Computed values

one-shot HSE06 on r²SCAN+rVV10 orbitals and geometries gives a free-standing (111) film of 8 cation layers cut from monoclinic (P21/c) ZrO2 (with 4 H2O taken up on each face per 49 Å² cell) (remark: not checked against measurements; sensitive to the arrangement of H) a ΔIP vs. bare film (bulk VBM reference, mean of both surfaces) of -0.81 eV.

one-shot HSE06 on r²SCAN+rVV10 orbitals and geometries predicts that an m-HfO2 (110) slab in vacuum (P21/c, 8 cation layers) (with 1 adsorbed NH3 per face in a 38 Å² surface unit cell) (remark: not checked against measurements; sensitive to the arrangement of H) has a ΔIP vs. bare film (bulk VBM reference, mean of both surfaces) of -1.34 eV.

one-shot HSE06 on r²SCAN+rVV10 orbitals and geometries gives a freestanding (111)-oriented Hf0.5Zr0.5O2 thin film 5 cation layers thick, cut from the ferroelectric orthorhombic Pca2_1 phase (spontaneous polarization along c, Hf/Zr/Hf/Zr plane sequence, 1 H2O/45 Å² adsorbed on each face, 1 H⁺/45 Å² shifted from the + face to the − face) (remark: not checked against measurements; sensitive to the arrangement of H) a ΔIP vs. bare film (bulk VBM reference, mean of both surfaces) of -0.68 eV.